Calculated properties

crystal & system & functional & remark & -1/-2 CTL relative to the GaAs VBM [eV] \\
\hline
As dangling bond (backed by two Ga and one As) with added F near the interface of Al2O3 on As-terminated GaAs(001) & in GaAs, 1.2 Å from the lower As-terminated GaAs(001)/Al$_2$O$_3$ interface (no. 2) & r²SCAN & one site in one model; one charge is only metastable; a lower structure may be missing; the passivant doesn't stay bonded at the defect; the defect moves or rebonds away from this site; its depth differs with its charge; the same calculation in HSE06 missed its lab check & -0.36 \\